First-principles data

CrMnSeTe (P3m1) by DFT (LDA) (remark: doubtful: the run may have ended in a false, metastable or unconverged electronic or spin state) → average DOS within approximately ±0.2 eV of the Fermi level 1.127 states/eV per atom, average v_F 1.955 10⁵ m/s
gold (Au) (Fm-3m) by DFT-PBE → average DOS within approximately ±0.2 eV of the Fermi level 0.291 states/eV per atom, average v_F 13.30 10⁵ m/s, Voigt–Reuss–Hill shear modulus 18.93 GPa, VRH Young's modulus 54.36 GPa, second-order elastic constant C11 155.4 GPa, second-order elastic constant C12 133.3 GPa; vs measured: shear modulus 28.5 GPa (polycrystal, hard-drawn), Young's modulus 78.5 GPa (fcc), C11 192.9 GPa (single crystal), C12 157 GPa (fcc)
W2Nb (I4/mmm) by DFT-PBE → average DOS within approximately ±0.2 eV of the Fermi level 0.392 states/eV per atom, average v_F 8.378 10⁵ m/s
molybdenum mononitride (MoN) (P63/mmc), external pressure of 12 GPa by rSCAN → average DOS within approximately ±0.2 eV of the Fermi level 0.350 states/eV per atom
TaNbC2 (R-3m), under biaxial strain of +3.6% in the (0001) plane, other dimensions fixed by DFT (LDA) → average DOS within approximately ±0.2 eV of the Fermi level 0.381 states/eV per atom, average v_F 6.746 10⁵ m/s
SnGe (P63mc) by rev-vdW-DF2 (remark: doubtful) → average DOS within approximately ±0.2 eV of the Fermi level 0.042 states/eV per atom
PbCuTiO4 (I4mm) by DFT-PBE → average DOS within approximately ±0.2 eV of the Fermi level 0.157 states/eV per atom
CoPt3Al6 (P3m1), under biaxial strain of +2.4% in the (0001) plane, other dimensions fixed by LAK → average DOS within approximately ±0.2 eV of the Fermi level 0.338 states/eV per atom
InAlTe3 (R-3) by DFT-PBEsol (remark: doubtful) → average DOS within approximately ±0.2 eV of the Fermi level 0.022 states/eV per atom
bcc lanthanum, external pressure of 2 GPa by DFT-PBE → average DOS within approximately ±0.2 eV of the Fermi level 2.650 states/eV per atom, average v_F 3.266 10⁵ m/s
EuCo2Si2 (I4/mmm) by DFT-PBE (remark: doubtful) → average DOS within approximately ±0.2 eV of the Fermi level 1.041 states/eV per atom, spin polarization near E_F 50.90 %
HfSiTe, sheet, +2% biaxial strain in its plane by DFT (r2SCAN) (remark: doubtful) → average DOS within approximately ±0.2 eV of the Fermi level 0.268 states/eV per atom, strain energy E_s 11.07 meV/atom
cubic ReO3 (Pm-3m), -1% uniaxial strain along [001] by DFT-PBEsol (remark: doubtful) → average DOS within approximately ±0.2 eV of the Fermi level 0.218 states/eV per atom
fcc calcium (Fm-3m) by WC → average DOS within approximately ±0.2 eV of the Fermi level 1.249 states/eV per atom, average v_F 3.510 10⁵ m/s
Hf3TiAl2C2 (P3m1), +1.5% biaxial strain in the (10-10) plane, other dimensions held by DFT-PBEsol → average DOS within approximately ±0.2 eV of the Fermi level 0.316 states/eV per atom, strain energy E_s 7.109 meV/atom, avg. in-plane stress (+ = tension) 4.915 GPa
TiVGe2Si2 (F222) by DFT (r2SCAN) → average DOS within approximately ±0.2 eV of the Fermi level 0.322 states/eV per atom